First-principles data

a free-standing (-111) film of 6 cation layers cut from monoclinic (P21/c) HfO2, bare, doped with 2 Sm for Hf and 1 O vacancy per 44 Å² cell, dopants in the second cation layer
functional: LDA on r2SCAN+rVV10 geometries
remark: the same calculation in r2SCAN+rVV10 missed its lab check
segregation energy from the film's middle (negative if favorable): -0.434 eV per Sm